Calculated properties

[r²SCAN] BaO6W2 in C2/m, Cs_{Ba}, 1 out of 4: substitution energy E_sub = 4.5 eV
[r²SCAN] AlB2-type B2Mg, Ge_{Mg}, 1 out of 8: substitution energy E_sub = 2.4 eV
[PET-MAD-S 1.6 (machine-learned potential)] AsBiSc4Se2 in P2/m, S_{Se} (site 2 of 2), 1 out of 8: substitution energy E_sub = -0.5 eV
[HSE] NiAs-type ScTe, Cd_{Sc}, 1 out of 24: substitution energy E_sub = 1.9 eV
[HSE] rock-salt MgO, Cr_{Mg}, 1 out of 27 (remark: doubtful: it includes the strain energy of another functional's geometry): substitution energy E_sub = 2.4 eV
[GGA-PBEsol] MnO4W in P-1, Cr_{Mn}, 1 out of 6: substitution energy E_sub = -0.8 eV
[PET-OMat-S (machine-learned potential)] NbRu2Al in Fm-3m, Pd substituting for Ru, 1 in 16: substitution energy E_sub = 0.6 eV
[r2SCAN+rVV10] Bi2Pd4Sb2Sr3 in P-3m1, In_{Bi}, 1 out of 8: substitution energy E_sub = -0.3 eV
[HSE] In6Ir in P4/mmm, Cd_{In} (site 1 of 3), 1 out of 24: substitution energy E_sub = 0.0 eV
[PET-OMAD-S (machine-learned potential)] AlBGa2N4 in P-42m, Ge_{B}, 1 out of 4: substitution energy E_sub = 1.0 eV
[GGA-PBEsol] orthorhombic PtSi in Pnma, In_{Pt}, 1 out of 16 (remark: doubtful): substitution energy E_sub = 3.6 eV
[GGA-PBEsol] Ca2GaRh4Sn3 in C222, Pb_{Sn} (4-fold site), 1 out of 9: substitution energy E_sub = 1.0 eV